Simulation summary

dielectric-dependent PBE0 gives a-Hf0.9Al0.1O1.95 in contact with 4H-SiC (remark: a learned potential made the glass) a computed electronic band gap of the insulating layer of 6.07 eV.
dielectric-dependent PBE0 gives a-Mg0.7Hf0.3O1.3 in contact with GaN (remark: a learned potential made the glass) a computed electronic band gap of the insulating layer of 6.00 eV.
dielectric-dependent PBE0 predicts that a-B2Hf2O7 in contact with 4H-SiC (remark: a learned potential made the glass) has a computed electronic band gap of the insulating layer of 7.32 eV.
dielectric-dependent PBE0 predicts that a-Zr0.8La0.2O1.9 in contact with 4H-SiC (remark: a learned potential made the glass) has a computed electronic band gap of the insulating layer of 5.71 eV.
dielectric-dependent PBE0 gives amorphous Sm0.9Nb0.1O1.6 on GaN (remark: a learned potential made the glass; 4f levels left out) a computed electronic band gap of the insulating layer of 5.39 eV.
dielectric-dependent PBE0 predicts that a-Ca0.6Zr0.4O1.4 in contact with GaN (remark: a learned potential made the glass) has a computed electronic band gap of the insulating layer of 5.79 eV.
dielectric-dependent PBE0 predicts that a-AlInO3 in contact with GaN (remark: a learned potential made the glass) has a computed electronic band gap of the insulating layer of 4.25 eV.
dielectric-dependent PBE0 predicts that a-Al0.8Ga0.2O1.09N0.27 in contact with GaN (remark: a learned potential made the glass) has a computed electronic band gap of the insulating layer of 5.20 eV.
dielectric-dependent PBE0 predicts that amorphous Al2Ba2O5 on GaN (remark: a learned potential made the glass) has a computed electronic band gap of the insulating layer of 5.55 eV.
dielectric-dependent PBE0 predicts that a-Ge2Nb2O9 in contact with 4H-SiC (remark: a learned potential made the glass) has a computed electronic band gap of the insulating layer of 6.23 eV.
dielectric-dependent PBE0 predicts that a-Hf0.6Mg0.4O1.6 in contact with 4H-SiC (remark: a learned potential made the glass) has a computed electronic band gap of the insulating layer of 6.24 eV.
dielectric-dependent PBE0 gives a-Al0.9Si0.1O1.55 in contact with 4H-SiC (remark: a learned potential made the glass) a computed electronic band gap of the insulating layer of 7.50 eV.